Simulation summary

La2Pt4Al5 [Fmmm] by r2SCAN meta-GGA → ⟨ε$_{2}$^inter⟩ (800–2500 nm) 35
Au$_{5}$BaGe$_{2}$ [#71] by r2SCAN meta-GGA → shortest Au–Ge bond length 2.50 Å, shortest Ba–Ge bond length 3.48 Å